crystal, system, method, remark, vacuum work function [eV]
Zr3S2Se3Te, "neutral Se-on-Zr antisite (next to 1 S, 4 Se and 1 Te) in a sheet, 27-atom cell", DFT (PBEsol), doubtful, 5.1